Simulation summary

Crystal, Space group, System, Method, Result
NiRuGdSi2, I-4m2, +2.25% [001] uniaxial strain, DFT-r2SCAN, density of states within about 0.2 eV of the Fermi level 0.417 states/eV per atom; spin polarisation near the Fermi level 3.05 %; largest spin moment on one atom 6.839 μB
NbSiC2, P-3m1, -, rev-vdW-DF2, density of states within about 0.2 eV of the Fermi level 0.196 states/eV per atom
Zn5Se2Te3, I-4m2, -, DFT-PBE, elastic Debye temperature 234.0 K
ordered NiS0.5Se0.5, R-3m, -, DFT-PBEsol, bulk modulus 145 GPa